1. CoFe3 (Pmma): PET-OMat-S (machine-learned potential) compression modulus 156 GPa